Within r2SCAN+rVV10, the reaction Si-N + H2 → Si-H + H-N of one molecule with one Si-N bond in hydrogenated amorphous silicon carbon nitride (SiCN:H) with 21 at.% H (model composition Si46N32C26H28) (at one 1.84 Å bond picked for a low product, with the attacked Si bonded to 1 N and 3 C, and the leaving N to 3 Si at angles of 84° and 132° to the bond, with the molecule beside it, before it reacts) (remark: the glass is a bond-switching model) is found to have a Bader charge of the attacked Si of 2.76 e, a Bader charge of the leaving N of -2.22 e, a Bader charge of the molecule's attacking H of 0.00 e and a Bader charge of the transferred H of -0.02 e.
Within r2SCAN+rVV10, the reaction Si-O + CH3OH → Si-OCH3 + H-O of one molecule with one Si-O bond in SiO2 (amorphous, Si:OH = 6:1, model formula Si36O75H6) (product state for one 1.63 Å Si–O bond chosen for a low-energy transition state, attacked Si bonded to 4 O, leaving O bonded to 2 Si with a bond angle of 136°) (remark: the glass is a bond-switching model) is found to have a Bader charge of the attacked Si of 3.26 e, a Bader charge of the leaving O of -1.46 e, a Bader charge of the molecule's O of -1.41 e and a Bader charge of the transferred H of 0.66 e.
Within r2SCAN+rVV10, the reaction Si-O + HCl → Si-Cl + H-O of one molecule with one Si-O bond in borophosphosilicate glass with three B and two P to 14 Si (modelled as Si28B6P4O75) (at one 1.61 Å bond picked as typical, with the attacked Si bonded to 4 O, and the leaving O to 2 Si at an angle of 150° to the bond, in the product) (remark: the glass is a bond-switching model) is found to have a Bader charge of the attacked Si of 3.21 e, a Bader charge of the leaving O of -1.45 e, a Bader charge of the molecule's Cl of -0.75 e and a Bader charge of the transferred H of 0.65 e.
Within r2SCAN+rVV10, the reaction Si-CH3 + H2S → Si-SH + CH4 of one molecule with one Si-CH3 bond in a-SiC:H with 42 at.% H (modeled as Si40C44H60) (at one 1.85 Å bond picked for a low transition state, with the attacked Si bonded to 4 C, and the leaving C to 3 H and 1 Si at angles of 105°, 111° and 116° to the bond, with the molecule beside it, before it reacts) (remark: the glass is a bond-switching model) is found to have a Bader charge of the attacked Si of 2.77 e, a Bader charge of the leaving C of -0.77 e, a Bader charge of the molecule's S of 0.04 e and a Bader charge of the transferred H of -0.02 e.